First-principles data

Within r2SCAN, an O-on-S substitution (site 4 of 4) in Y2MnS4 (No. 36) (1 of 16 replaced) (remark: not the ground state) is found to have a net magnetic moment of the simulation cell (spin only) of 20 μB and a largest local spin magnetic moment μ_spin of 4.469 μB.